Simulation summary

When hexagonal RuSn8 (P-62m, #189) is calculated with PET-OMat-S (machine-learned potential), the shear modulus (Hill average) is 6.94 GPa, the Young's modulus (Hill average) is 19.83 GPa, the elastic constant C11 is 48.91 GPa, the elastic constant C12 is 44.22 GPa, the elastic constant C13 is 41.75 GPa and the elastic constant C33 is 65.43 GPa.